trigonal PdAuNiSn₂ (P3m1, #156), +1% (101̄0) biaxial strain
functional: r2SCAN meta-GGA
minimum optical phonon frequency ω_min at the Γ point (imaginary modes negative): 54.47 cm^-1

tetragonal MnCo₅Pd₂ (I4/mmm, #139)
functional: DFT (PBEsol)
minimum optical phonon frequency ω_min at the Γ point (imaginary modes negative): 66.40 cm^-1

BrCl (Cmcm), +0.5% biaxial strain in the (100) plane
functional: HSE06+D3
minimum optical phonon frequency ω_min at the Γ point (imaginary modes negative): -130.8 cm^-1

delafossite CuFeO2 (R-3m)
functional: HSE06 hybrid DFT
minimum optical phonon frequency ω_min at the Γ point (imaginary modes negative): 127.6 cm^-1

LaAsO4 (I41/a), at 1.5 GPa
functional: DFT (PBEsol)
minimum optical phonon frequency ω_min at the Γ point (imaginary modes negative): 112.3 cm^-1
ε_∞ (isotropic average): 4.101
direction-averaged n(0): 2.025
birefringence Δn (n_e − n_o): -0.014

rhombohedral Li₃MoO₃F₃ (R3, #146), ε_biax = +2% in the (0001) plane, all other strains zero
functional: DFT (PBEsol)
minimum optical phonon frequency ω_min at the Γ point (imaginary modes negative): 142.4 cm^-1
ε_∞ (isotropic average): 2.938
direction-averaged n(0): 1.714
birefringence Δn (n_e − n_o): -0.133

hcp Ag (P63/mmc), -1% biaxial strain in the (11-20) plane
functional: DFT (PBEsol)
minimum optical phonon frequency ω_min at the Γ point (imaginary modes negative): 69.89 cm^-1

hexagonal BI₃ (P6₃/m, #176), under 2 GPa pressure
functional: vdW-DF-C09
minimum optical phonon frequency ω_min at the Γ point (imaginary modes negative): 43.52 cm^-1

rutile SnO₂
functional: HISS
minimum optical phonon frequency ω_min at the Γ point (imaginary modes negative): 139.3 cm^-1

rhombohedral K₂BeGeCl₆ (R3, #146)
functional: HSE06 hybrid DFT
minimum optical phonon frequency ω_min at the Γ point (imaginary modes negative): 32.57 cm^-1

tetragonal ZnTl₂ (I4/mcm, #140)
functional: r2SCAN meta-GGA
remark: doubtful: it relaxed to a cell whose proportions differ from the given one's by over 8%
minimum optical phonon frequency ω_min at the Γ point (imaginary modes negative): 25.91 cm^-1

CrAg8 (I4/mmm)
functional: DFT (PBEsol)
minimum optical phonon frequency ω_min at the Γ point (imaginary modes negative): 94.81 cm^-1